Simulation summary

At the scalar-relativistic r2SCAN level, a neutral F atom interacting with a neutral Tl atom in vacuum (lowest electronic state found, unrestricted calculation) shows an expectation value of S² (1.2 Å apart) of 0.00, an expectation value of S² (1.3 Å apart) of 0.00, an expectation value of S² (1.4 Å apart) of 0.00, an expectation value of S² (1.5 Å apart) of 0.00, an expectation value of S² (1.6 Å apart) of 0.00 and an expectation value of S² (1.8 Å apart) of 0.00.
According to rev-vdW-DF2//r2SCAN+rVV10, the reaction Hf* + F* + Hacnac(g) → Hf(acnac)* + HF(g) (acnac = 4-iminopent-2-en-2-olate) at a top Hf atom (originally bonded to 6 F) on HfF4 (100) surface (cell area 1.52 nm²) (remark: not checked against measurements) has a reaction energy of the ligand's uptake of -0.94 eV.
According to transition-state theory on rev-vdW-DF2//r2SCAN+rVV10, (3-aminopropyl)triethoxysilane adsorbed on model SiOCH: methylated a-SiO2, 2.8 Si-CH3 nm⁻², 1.4 OH nm⁻² (supercell area of 1.45 nm²) (remark: not checked against measurements; one patch of a glass that a learned potential made; the slab may have a lower form) has a Arrhenius activation energy of molecular desorption (250 °C) of 1.16 eV, a log10 of the rate constant of molecular desorption in s⁻¹ (150 °C) of 7.1, a log10 of the rate constant of molecular desorption in s⁻¹ (250 °C) of 9.7, a log10 of the rate constant of molecular desorption in s⁻¹ (350 °C) of 11.5 and a log10 of the rate constant of molecular desorption in s⁻¹ (450 °C) of 12.8.
According to r2SCAN+rVV10, the reaction GaCl3(g) → GaCl2* + Cl* (dissociative adsorption; GaCl2 goes to the Ge atom and Cl to the Si atom) at neighbouring atoms of two dimers in one row (bare Si and bare Ge) on otherwise hydrogen-covered silicon (001)-(2×1) surface (surface supercell of 2.36 nm²) (remark: this method missed its lab check on barriers; a lower path may exist; no saddle was found) has an activation barrier (from the start of the path) of 0.00 eV.
At the LAK on r2SCAN geometries level, an O atom (bonded to 1 In, 1 Ga and 1 Zn; to 1 In, 2 Ga and 1 Zn without the defect; 1.58 Å from the defect) at an O vacancy holding two H (charge +2; as one H on metal and a hydroxyl; the missing O was bonded to 2 In, 1 Ga and 1 Zn; nearest metals Zn at 1.9 Å, In at 2.2 Å, Ga at 2.4 Å, In at 2.6 Å and Zn at 3.2 Å) in amorphous In-Ga-Zn oxide (In:Ga:Zn = 2:1:2) (remark: such values missed their lab check; a learned potential made the glass) shows a quadrupole coupling C_Q of ¹⁷O of -3.29 MHz.
At the transition-state theory on r2SCAN-D4//PBE0-D3(BJ) level, the gas-phase reaction SiH3(NH2) → SiH2 + NH3 (remark: not checked against measurements; the saddle lies below the separated products) shows a log10 of the high-pressure rate constant in s⁻¹ (200 °C) of -18.3, a log10 of the high-pressure rate constant in s⁻¹ (300 °C) of -12.8 and a log10 of the high-pressure rate constant in s⁻¹ (400 °C) of -8.9.
According to GGA-PBEsol, Cu4 Mg1 Y1 (F-43m) (remark: not checked against measurements) has an electron-phonon coupling constant λ of 0.243, a transport electron-phonon coupling constant λ_tr of 0.244 and a logarithmic average phonon energy ω_log of 15.9 meV.
According to HSE06, a Si atom (bonded to 3 O at 1.60 to 1.63 Å and 1 Si at 2.33 Å; 0.7 Å into the Si from the interface) in a stack of Si4O5N2/Si(001) (remark: one small model of the interface) has an intrinsic-atomic-orbital (IAO) charge of Si (ground state) of 1.41 e.
At the r2SCAN+rVV10 level, the reaction Ga(Me2amd)3* → Ga vacancy + Ga(Me2amd)3(g) (Me2amd = N,N'-dimethylacetamidinate) at a top Ga atom (originally bonded to 3 F and 2 O) on fluorinated β-Ga2O3(010), with 11.6 F per nm² (1.37 nm² cell) (remark: not checked against measurements; a state is an ion pair, not a neutral adsorbed molecule; a state may be metastable; the surface is metastable, as it has a lower form) shows a desorption energy of the etch product of 5.47 eV.
According to HSE06, nitrogen-doped polar orthorhombic Hf0.5Zr0.5O2 (space group Pca2_1), N on 6.25% of anion sites, compensating V_O on 3.12% of O sites (fully relaxed, single Hf16Zr16O58N4 SQS) (remark: not checked against measurements) has a Hill bulk modulus of 213 GPa and a Hill shear modulus of 102 GPa.
At the rev-vdW-DF2 level, HCl adsorbed on bare Co(0001) (coverage 1.19 per nm², intact) (remark: the same calculation in r2SCAN+rVV10 missed its lab check; at best metastable, as a reacted form is lower in r2SCAN+rVV10) shows an adsorption energy (negative if bound) of -0.22 eV.
According to transition-state theory on rev-vdW-DF2//r2SCAN+rVV10, MoO2Cl2 adsorbed on a full inhibitor layer of pyrrole (bound by pyrrole → C4H4N* + ½ H2; 4.6 per nm²) on bare Mo(110) (1.54 nm² cell, gas at 10 Pa) (remark: not checked against measurements; the adsorbed precursor is ionized, so this holds only at about one per cell; with estimated vibrations) has a log10 of the equilibrium fractional coverage by the intact molecule, ignoring reactions (400 °C) of -8.2.
According to HSE06 on r2SCAN geometries, an O atom (bonded to 1 In, 1 Ga and 2 Zn at 1.92 to 2.37 Å) in amorphous In-Ga-Zn oxide (In:Ga:Zn = 4:2:3) (defect-free, quenched sample 4) (remark: such values missed their lab check; a learned potential made the glass) has a quadrupole coupling C_Q of ¹⁷O of -2.28 MHz.
At the PBE0-D3(BJ)/SMD//B3LYP-D4 level, the aqueous cleavage of the Si-H bond of Si(OSiH3)(SiH3)(OH)-H (a cluster model of silicon with oxygen) by HF (associative pathway, 3 additional explicit waters, etchant concentration 1 mol/L) (remark: this method missed its lab check) shows a Gibbs energy barrier at 25 °C (largest rise from the reactants or any minimum reached first) of 65.5 kJ/mol and a log10 of the Eyring rate per bond in s⁻¹ (25 °C, 1 mol/L of etchant) of 1.3.
At the DD-RSH-CAM level, N-site B in α-Si3N4 (P31c) (Wyckoff 2a site, 3-fold coordinated by Si, mean neighbour distance 1.73 Å) (remark: the carriers may be the host's own; a charge may not be stable) shows a highest stable charge of 2 e.
At the LAK ΔSCF on r2SCAN geometries level, a hydroxyl's O at interstitial H (charge +1) in InGaZnO4 (amorphous, low density, 5.24 g/cm³) (remark: a learned potential made the glass; without the cell's charged background, about 0.2 eV higher per unit of positive charge; some sites aren't minima in HSE06; some sites include a lasting rearrangement of the glass) shows a core-level O 1s binding-energy shift (relative to its element's mean in the defect-free film, mean over the 3 sites where it's bonded to 1 In and 1 Ga) of 1.77 eV, a core-level O 1s binding-energy shift (relative to its element's mean in the defect-free film, mean over the 3 sites where it's bonded to 1 In, 1 Ga and 1 Zn) of 2.14 eV and a core-level O 1s binding-energy shift (relative to its element's mean in the defect-free film, mean over the 3 sites where it's bonded to 1 In and 2 Zn) of 2.20 eV.
At the RPBE//rev-vdW-DF2 level, the conversion of SiH4* and Cl* into SiH3* and HCl* over the silicon-terminated (10-11) facet of hexagonal MoSi2 shows an activation barrier from the separately adsorbed reactants of 1.70 eV.
At the RPBE//r2SCAN+rVV10 level, the reaction O-H* + GaMe3 → O-GaMe2* + CH4 (first ligand exchange) on hydroxylated α-Al2O3(0001), with 15.3 bridging OH per nm² (1.37 nm² cell) (remark: r2SCAN+rVV10 missed its lab check on barriers) shows an activation barrier (from the adsorbed state) of 1.21 eV, a transition-state energy (relative to the separated reactants) of 1.32 eV, a reverse barrier (from the adsorbed products) of 1.54 eV and an overall barrier (largest rise from any state to a later one, desorption included) of 1.32 eV.
According to scalar-relativistic Hartree-Fock, a neutral Ar atom interacting with a neutral K atom in vacuum (state: lowest found, energy reference: free atoms) (remark: not checked against measurements) has an interaction energy (2.8 Å apart) of 0.383 eV, an interaction energy (3 Å apart) of 0.245 eV, an interaction energy (3.25 Å apart) of 0.159 eV and an interaction energy (3.5 Å apart) of 0.114 eV.
At the transition-state theory on rev-vdW-DF2//r2SCAN+rVV10 level, the reaction [C4H9S]* + MoOCl4 → Cl* + [C4H9S]MoOCl3 at a full inhibitor layer of butanethiol (bound by BuSH → C4H9S* + ½ H2; 5.6 per nm²) on TiN(100) (clean surface) (1.78 nm² surface unit cell, gas-phase pressure of 10 Pa) (remark: not checked against measurements; from a constrained structure, not a true saddle; in the adsorbed product the ligand only bridges to the surface; other bonds change too; the products lie above the transition state; the reference layer relaxed to a lower form; the top may be a constrained point on the way into the layer; with estimated vibrations) shows a log10 of the reverse rate constant in s⁻¹ (400 °C) of 5.9.
At the binary-encounter-Bethe (BEB) theory on Hartree-Fock orbitals with an ωB97M-V threshold level, gaseous YMe (name: methylyttrium) (remark: not checked against measurements; Hartree-Fock's electronic state may differ from DFT's) shows a peak total electron-impact ionization cross section of 9.80 Å² and an electron energy at the peak of the ionization cross section of 49 eV.
According to PBEsol + Landauer transport, the Σ7 (111) twist grain boundary in fcc Al (remark: the same calculation in r2SCAN missed its lab check) has a specific resistance of 0.241 fΩ m², a mean electron reflection probability of 26.2 % and a Landauer conductance per area of 1.087 ×10¹⁵ S/m².
At the ωB97M-V//PBE0-D3(BJ) level, the gas-phase reaction Ti(MeCp)Cl3 → Ti(MeCp)Cl2 + Cl shows a bond dissociation enthalpy at 298 K of 333.9 kJ/mol, a Gibbs energy of reaction at 298 K and 1 bar of 289 kJ/mol, a Gibbs energy of reaction at 500 K and 1 bar of 259 kJ/mol and a Gibbs energy of reaction at 700 K and 1 bar of 230 kJ/mol.
According to DD-PBE0 on r2SCAN geometries, an added zinc atom in amorphous SiOₓ at x = 1.75 (q = 0, cell-to-cell mean) (remark: not checked against measurements; the glass is a bond-switching model) has a barrier to migrate 10 Å from its lowest site of 1.26 eV.
According to r²SCAN, B on Ga's site next to O on As's site in zinc-blende GaAs (F-43m) (charge -1, atom: O with 1 B at 1.31 Å and 1 Ga at 1.97 Å, part of the defect) has a Bader charge of O (ground state) of -1.50 e.
At the HSE06 level, interstitial H in amorphous Ga-Zn oxide (Ga:Zn = 1:1) (remark: a learned potential made the glass; not checked against measurements; the RPA puts such levels lower in energy; some of its traps are shallow in r2SCAN, and may ionise in a larger cell) shows a standard deviation over sites of the transition level (+1/-1) of 0.15 eV and a standard deviation over sites of the transition level (+1/-1, after any downhill hop at each charge) of 0.14 eV.
According to HSE06 (partly with r2SCAN force constants) + T-matrix and Boltzmann transport, P-site O in cubic GaP (q = -1, no scattering by free electrons or holes) (remark: the same calculation in r2SCAN missed its lab check on dopants that give free carriers; the defect's scattering is probably a little low; from a small supercell, whose images affect the defect strongly) has a lattice thermal conductivity at 300 K (1e17 defects/cm³) of 113 W/(m K), a lattice thermal conductivity at 300 K (1e18 defects/cm³) of 107 W/(m K), a lattice thermal conductivity at 300 K (1e19 defects/cm³) of 78.8 W/(m K), a lattice thermal conductivity at 300 K (1e20 defects/cm³) of 39.2 W/(m K) and a lattice thermal conductivity at 300 K (1e21 defects/cm³) of 15.2 W/(m K).
At the r²SCAN level, O-site S in monoclinic ZrO2 (P21/c) (charge 0, on the O site with 3 Zr at 2.05 to 2.16 Å, atom: Zr with 6 O at 2.05 to 2.35 Å and 1 S at 2.40 Å, 2.4 Å from the defect) shows a Bader charge of Zr (ground state) of 2.55 e and a change in the Bader charge of Zr (from the perfect crystal) of -0.11 e.
According to r2SCAN with HSE06 band edges, Sc-site C in Al7 N8 Sc1 (Cm) (alloy with ordered site occupancies) (remark: a charge may not be stable; the host's gap may be too narrow; this method missed its lab check) has a transition level above valence band (+1/0) of 4.17 eV, a transition level below conduction band (+1/0) of 1.18 eV, a transition level above valence band (0/-1) of 4.23 eV and a transition level below conduction band (0/-1) of 1.12 eV.
According to r²SCAN, N-site H in zinc-blende BN (defect charge +1, spin magnetic moment 1 μB) has a displacement of H from the lattice site of 0.49 Å.
At the harmonic transition-state theory on r2SCAN+rVV10//rev-vdW-DF2 level, AlH3I(ads) → AlH2I(ads) + H(ads) on Al-terminated γ-TiAl(110) (remark: the same calculation in rev-vdW-DF2 missed its lab check on barriers; a bond is so stretched that an adsorbate may be little more than its pieces; the slab's lower magnetic state isn't used) shows a log10 of the forward rate constant in s⁻¹ (200 °C) of 12.2, a log10 of the forward rate constant in s⁻¹ (300 °C) of 12.4, a log10 of the forward rate constant in s⁻¹ (400 °C) of 12.5 and a log10 of the backward rate constant in s⁻¹ (300 °C, per site at unit coverages) of 9.7.
According to r2SCAN-D4//rev-vdW-DF2, solid Co(C8H12P)(C8H12) (C8H12P has SMILES Cc1[p-]c(C)c(C)c1C, C8H12 has SMILES CC1=C(C)C(C)=C1C) (P21/c phase, molecular solid, 4 formula units in each primitive cell) (remark: the same calculation in rev-vdW-DF2 missed its lab check on differences between like compounds) has a static sublimation energy (no vibrations) of 99.0 kJ/mol, a sublimation enthalpy at 298 K (estimated as the static energy minus 2RT) of 94.1 kJ/mol and a D4 dispersion part of the static sublimation energy of 64.7 kJ/mol.